DFT results

Ni8Cu3 (C2/m), neutral Cu-on-Ni antisite (next to 2 Cu and 10 Ni), 33-atom cell | HSE03 | net μ_spin per cell: 18.5 Bohr magnetons | maximum local spin moment: 0.967 Bohr magnetons
triclinic ReWCr10 (P-1) | LAK (remark: doubtful: it includes the strain energy of another functional's geometry) | ΔH_f: 0.50 eV atom⁻¹